HSE06 on r2SCAN geometries run on amorphous InGaZnO4 (cooled at 270 K/ps), In atom (bonded to 4 O; 3.57 Å from the defect) at an O vacancy (charge +2; the missing O was bonded to 2 In, 1 Ga and 1 Zn; nearest metals In at 2.3 Å, Zn at 2.5 Å, In at 3.0 Å, Ga at 3.3 Å and Ga at 3.4 Å) (remark: such values missed their lab check, which had only other elements; a learned potential made the glass; includes a lasting rearrangement of the glass) finished: C_Q (e²qQ/h) of ¹¹⁵In = -132 MHz